Calculated properties

Within scalar-relativistic ωB97M-V, an isolated neutral Zn–Zr atom pair (ΔE = E_pair − ΣE_atom, lowest electronic state identified) (remark: not checked against measurements) is found to have a V(r = 1.3 Å) of 36.96 eV, a V(r = 1.4 Å) of 25.01 eV, a V(r = 1.5 Å) of 17.11 eV, a V(r = 1.6 Å) of 11.89 eV, a V(r = 1.8 Å) of 5.668 eV and a V(r = 2 Å) of 2.560 eV.
an isolated neutral Ge–Ir atom pair (ΔE = E_pair − ΣE_atom, lowest electronic state identified) was studied in scalar-relativistic ωB97M-V (remark: not checked against measurements; lacks spin-orbit coupling, which matters here), where its V(r = 1.6 Å) equals 6.800 eV, its V(r = 1.8 Å) equals -0.776 eV and its V(r = 2 Å) equals -3.518 eV.
an isolated neutral Kr–Mo atom pair (ΔE = E_pair − ΣE_atom, lowest electronic state identified) was studied in scalar-relativistic ωB97M-V (remark: not checked against measurements), where its V(r = 2.2 Å) equals 2.157 eV, its V(r = 2.4 Å) equals 1.150 eV, its V(r = 2.6 Å) equals 0.599 eV, its V(r = 2.8 Å) equals 0.327 eV, its V(r = 3 Å) equals 0.190 eV and its V(r = 3.25 Å) equals 0.105 eV.
Within scalar-relativistic PBE0, an isolated pair of neutral Lu and W atoms (lowest electronic state found, relative to the separate atoms) (remark: not checked against measurements) is found to have a V(r = 0.9 Å) of 433.1 eV and a V(r = 1 Å) of 255.6 eV.
Within scalar-relativistic r2SCAN, an isolated neutral S–Te atom pair (ΔE = E_pair − ΣE_atom, lowest electronic state identified) (remark: not checked against measurements) is found to have a V(r = 2.2 Å) of -3.828 eV.
Within scalar-relativistic LDA, an isolated neutral Rb–Rb atom pair (ΔE = E_pair − ΣE_atom, lowest electronic state identified) (remark: not checked against measurements) is found to have a V(r = 2.2 Å) of 3.436 eV, a V(r = 2.4 Å) of 1.694 eV, a V(r = 2.6 Å) of 0.768 eV, a V(r = 2.8 Å) of 0.242 eV, a V(r = 3 Å) of -0.085 eV and a V(r = 3.25 Å) of -0.349 eV.
an isolated pair of neutral Cd and Te atoms (lowest electronic state found, relative to the separate atoms) was studied in scalar-relativistic CCSD(T) (remark: not checked against measurements), where its V(r = 1.5 Å) equals 31.41 eV, its V(r = 1.6 Å) equals 20.32 eV, its V(r = 1.8 Å) equals 8.087 eV, its V(r = 2 Å) equals 2.652 eV, its V(r = 2.2 Å) equals 0.357 eV and its V(r = 2.4 Å) equals -0.438 eV.
an isolated neutral Zr–Sn atom pair (ΔE = E_pair − ΣE_atom, lowest electronic state identified) was studied in scalar-relativistic Hartree-Fock (remark: not checked against measurements), where its V(r = 0.7 Å) equals 1000.8 eV, its V(r = 0.8 Å) equals 596.7 eV, its V(r = 0.9 Å) equals 369.3 eV, its V(r = 1 Å) equals 239.0 eV, its V(r = 1.1 Å) equals 160.0 eV and its V(r = 1.2 Å) equals 109.3 eV.
Within scalar-relativistic MP2, an isolated neutral V–Sb atom pair (ΔE = E_pair − ΣE_atom, lowest electronic state identified) (remark: not checked against measurements) is found to have a V(r = 2 Å) of 0.797 eV and a V(r = 2.2 Å) of -0.850 eV.
an isolated neutral Ne–Mg atom pair (ΔE = E_pair − ΣE_atom, lowest electronic state identified) was studied in scalar-relativistic PBE0 (remark: not checked against measurements), where its V(r = 0.1 Å) equals 9080.4 eV, its V(r = 0.125 Å) equals 6377.2 eV, its V(r = 0.15 Å) equals 4717.7 eV, its V(r = 0.2 Å) equals 2850.2 eV, its V(r = 0.25 Å) equals 1839.6 eV and its V(r = 0.3 Å) equals 1225.2 eV.
Within scalar-relativistic PBE0, an isolated neutral Pt–Pt atom pair (ΔE = E_pair − ΣE_atom, lowest electronic state identified) (remark: not checked against measurements; lacks spin-orbit coupling, which matters here) is found to have a V(r = 1.2 Å) of 126.9 eV, a V(r = 1.3 Å) of 80.25 eV, a V(r = 1.4 Å) of 49.29 eV, a V(r = 1.5 Å) of 29.64 eV, a V(r = 1.6 Å) of 17.10 eV and a V(r = 1.8 Å) of 3.960 eV.
Within scalar-relativistic MP2, an isolated pair of neutral Sc and Ti atoms (lowest electronic state found, relative to the separate atoms) (remark: not checked against measurements) is found to have a V(r = 0.7 Å) of 305.3 eV, a V(r = 0.8 Å) of 176.9 eV, a V(r = 0.9 Å) of 110.8 eV, a V(r = 1 Å) of 71.07 eV, a V(r = 1.1 Å) of 44.57 eV and a V(r = 1.2 Å) of 27.41 eV.
an isolated neutral Zr–In atom pair (ΔE = E_pair − ΣE_atom, lowest electronic state identified) was studied in scalar-relativistic r2SCAN (remark: not checked against measurements; r2SCAN's free Zr atom has a configuration that isn't the lowest in CCSD(T)), where its V(r = 1.1 Å) equals 147.7 eV, its V(r = 1.2 Å) equals 99.16 eV, its V(r = 1.3 Å) equals 67.24 eV, its V(r = 1.4 Å) equals 45.87 eV, its V(r = 1.5 Å) equals 31.33 eV and its V(r = 1.6 Å) equals 21.25 eV.
Within scalar-relativistic r2SCAN, an isolated pair of neutral Na atoms (lowest electronic state found, relative to the separate atoms) (remark: not checked against measurements) is found to have a V(r = 2.4 Å) of -0.185 eV and a V(r = 2.6 Å) of -0.400 eV.
an isolated neutral Mg–Ga atom pair (ΔE = E_pair − ΣE_atom, lowest electronic state identified) was studied in scalar-relativistic ωB97M-V (remark: not checked against measurements), where its V(r = 0.5 Å) equals 742.0 eV, its V(r = 0.6 Å) equals 435.2 eV, its V(r = 0.7 Å) equals 264.7 eV, its V(r = 0.8 Å) equals 158.0 eV, its V(r = 0.9 Å) equals 96.29 eV and its V(r = 1 Å) equals 61.02 eV.
Within scalar-relativistic MP2, an isolated neutral Nb–Rh atom pair (ΔE = E_pair − ΣE_atom, lowest electronic state identified) (remark: not checked against measurements; far from CCSD(T), as second order isn't enough) is found to have a V(r = 1.4 Å) of 17.34 eV and a V(r = 1.5 Å) of 6.759 eV.
an isolated neutral Ni–Cu atom pair (ΔE = E_pair − ΣE_atom, lowest electronic state identified) was studied in scalar-relativistic PBE0 (remark: not checked against measurements), where its V(r = 0.6 Å) equals 653.3 eV, its V(r = 0.7 Å) equals 379.9 eV, its V(r = 0.8 Å) equals 229.1 eV, its V(r = 0.9 Å) equals 137.9 eV, its V(r = 1 Å) equals 82.72 eV and its V(r = 1.1 Å) equals 49.87 eV.
Within scalar-relativistic Hartree-Fock, an isolated neutral He–Au atom pair (ΔE = E_pair − ΣE_atom, lowest electronic state identified) (remark: not checked against measurements) is found to have a V(r = 2.4 Å) of 0.259 eV, a V(r = 2.6 Å) of 0.157 eV and a V(r = 2.8 Å) of 0.094 eV.
an isolated neutral Y–Ag atom pair (ΔE = E_pair − ΣE_atom, lowest electronic state identified) was studied in scalar-relativistic PBE0 (remark: not checked against measurements), where its V(r = 2.2 Å) equals 0.062 eV and its V(r = 2.4 Å) equals -0.939 eV.
Within scalar-relativistic PBE0, an isolated neutral Ge–Cs atom pair (ΔE = E_pair − ΣE_atom, lowest electronic state identified) (remark: not checked against measurements) is found to have a V(r = 0.3 Å) of 10319.8 eV, a V(r = 0.35 Å) of 6995.8 eV, a V(r = 0.4 Å) of 4884.1 eV, a V(r = 0.45 Å) of 3433.6 eV, a V(r = 0.5 Å) of 2488.3 eV and a V(r = 0.6 Å) of 1408.7 eV.
an isolated pair of neutral Ar and Ca atoms (lowest electronic state found, relative to the separate atoms) was studied in scalar-relativistic Hartree-Fock (remark: not checked against measurements), where its V(r = 1.8 Å) equals 7.693 eV, its V(r = 2 Å) equals 4.017 eV, its V(r = 2.2 Å) equals 2.198 eV, its V(r = 2.4 Å) equals 1.308 eV, its V(r = 2.6 Å) equals 0.858 eV and its V(r = 2.8 Å) equals 0.610 eV.
Within scalar-relativistic Hartree-Fock, an isolated neutral Ru–Au atom pair (ΔE = E_pair − ΣE_atom, lowest electronic state identified) (remark: not checked against measurements) is found to have a V(r = 1.5 Å) of 31.23 eV, a V(r = 1.6 Å) of 21.24 eV, a V(r = 1.8 Å) of 8.919 eV, a V(r = 2 Å) of 3.309 eV, a V(r = 2.2 Å) of 0.840 eV and a V(r = 2.4 Å) of -0.204 eV.
Within scalar-relativistic ωB97M-V, an isolated neutral Ne–Se atom pair (ΔE = E_pair − ΣE_atom, lowest electronic state identified) (remark: not checked against measurements) is found to have a V(r = 2.8 Å) of 0.069 eV and a V(r = 3 Å) of 0.024 eV.
an isolated neutral He–Bi atom pair (ΔE = E_pair − ΣE_atom, lowest electronic state identified) was studied in scalar-relativistic MP2 (remark: not checked against measurements; lacks spin-orbit coupling, which matters here), where its V(r = 0.6 Å) equals 176.4 eV, its V(r = 0.7 Å) equals 109.7 eV, its V(r = 0.8 Å) equals 70.10 eV, its V(r = 0.9 Å) equals 45.33 eV, its V(r = 1 Å) equals 29.61 eV and its V(r = 1.1 Å) equals 19.61 eV.